Calculated properties

Within r2SCAN+rVV10, rhombohedral PbBi2Po2Te2 in R-3m, no. 166 is found to have a lowest optical vibration of 28 cm⁻¹ and a highest vibration at Γ, with the longitudinal shift of 130 cm⁻¹.
Within r2SCAN+rVV10, cubic PdSnS in P2_13, no. 198 is found to have a lowest optical vibration of 86 cm⁻¹ and a highest vibration at Γ, with the longitudinal shift of 300 cm⁻¹.
tetragonal CaPtSi3 in I4mm, no. 107 was studied in DFT (r2SCAN), where its lowest optical vibration equals 127 cm⁻¹, its highest vibration at Γ, without the longitudinal shift equals 396 cm⁻¹ and its frequency of Ca with the other atoms held equals 163 cm⁻¹.
Within r2SCAN+rVV10, monoclinic Be(N3)Cl in C2/m, no. 12 is found to have a lowest optical vibration of 63 cm⁻¹, a highest vibration at Γ, with the longitudinal shift of 2310 cm⁻¹, a total width of the hyperbolic ranges of 362 cm⁻¹ and a lowest polar vibration of 555 cm⁻¹.
Sr3SnI8 in R-3m was studied in r2SCAN+rVV10, where its lowest optical vibration equals 12 cm⁻¹ and its top vibration frequency equals 161 cm⁻¹.
hexagonal Ca3AsN in P6_3/mmc, no. 194 was studied in r2SCAN+rVV10, where its lowest optical vibration equals 35 cm⁻¹, its highest vibration at Γ, with the longitudinal shift equals 647 cm⁻¹ and its total width of the hyperbolic ranges equals 237 cm⁻¹.
HfBr2Cl2 in P2/c was studied in r2SCAN+rVV10, where its lowest optical vibration equals 36 cm⁻¹, its highest vibration at Γ, with the longitudinal shift equals 308 cm⁻¹, its total width of the hyperbolic ranges equals 101 cm⁻¹ and its lowest polar vibration equals 50 cm⁻¹.
brannerite-type ZnV2O6 was studied in r2SCAN+rVV10, where its lowest optical vibration equals 78 cm⁻¹, its highest vibration at Γ, with the longitudinal shift equals 975 cm⁻¹ and its total width of the hyperbolic ranges equals 672 cm⁻¹.
Within r2SCAN+rVV10, tetragonal TlPSe2S in P4_2/mnm, no. 136 is found to have a lowest optical vibration of -30 cm⁻¹ and a highest vibration at Γ, with the longitudinal shift of 520 cm⁻¹.
Within r2SCAN+rVV10, tetragonal CsTlTe2 in I-4m2, no. 119 is found to have a lowest optical vibration of 39 cm⁻¹ and a highest vibration at Γ, with the longitudinal shift of 149 cm⁻¹.
LiNiAs in Pnma was studied in DFT (r2SCAN), where its lowest optical vibration equals 85 cm⁻¹, its highest vibration at Γ, without the longitudinal shift equals 363 cm⁻¹ and its root-mean-square frequency of the vibrations equals 237 cm⁻¹.
Within r2SCAN+rVV10, cubic Pb7GeS8 in P2_13, no. 198 is found to have a lowest optical vibration of 24 cm⁻¹ and a highest vibration at Γ, with the longitudinal shift of 288 cm⁻¹.